[DFT (r2SCAN)] Pb5S4Se (I4/m), (100) facet, 9.4 Å slab: surface energy σ = 0.3 J/m²
[hybrid DFT (HSE06)] WRu3Ge4 (R3): computed bandgap energy = 0.0 eV
[DFT (LDA)] L12 Fe3Ni: computed bandgap energy = 0.0 eV
[PET-MAD-S 1.6 (machine-learned potential)] Cs4Na4Tl4Bi3Sb (R3m): elastic stiffness coefficient c44 = 8.10 GPa, frequency of the highest optical mode at Γ in the computed cell = 193.2 1/cm, excess enthalpy over a mechanical mixture of R3m CsNaTlBi and R3m CsNaTlSb = -0.042 meV per atom, νH = 0.279, polycrystalline longitudinal sound velocity = 2.037 km/s, transverse wave speed cT in a polycrystalline solid = 1.128 km/s